Calculated properties

Compound	System	Theory	Remark	Log10 of the uptake rate on TiN(100) over that on SiO2 (150 °C)	Log10 of the uptake rate on TiN(100) over that on SiO2 (250 °C)
bare TiN(100) against amorphous SiO2 terminated by 4.1 OH per nm²	initial uptake of trimethylaluminium with no inhibitor, precursor at 10 Pa	transition-state theory on r2SCAN+rVV10 (no better than guessing on published processes)	this method missed its lab check on sticking probabilities; first steps on ideal surfaces, not a film's selectivity; one patch of a glass that a learned potential made; the slab has a lower form; this approach missed its lab check on selectivity; uptake on TiN(100) may be too high	0.0	0.0